Ir(211) surface with adsorbed Ir(CF3C(O)CC(CF3)O)
functional: rev-vdW-DF2
longest C-F bond length in the adsorbate: 1.35 Å